First-principles data

oxygen ingress at the Al/Co-terminated (110) face of CoAl, O overlayer of areal density 4.4 nm⁻² (3 atoms per cell), most weakly held atom penetrating from its optimal site on the surface to its optimal site no more than 2.15 Å beneath it, remainder left adsorbed by BEEF-vdW + harmonic transition-state theory on rescaled rev-vdW-DF2 geometries and vibrations (remark: not checked against measurements; a lower route may have been missed; the saddle leads to a state with another adatom moved) → log10 k (k in s⁻¹) at 200 °C -11.7, log10 k (k in s⁻¹) at 300 °C -7.4, log10 k (k in s⁻¹) at 400 °C -4.3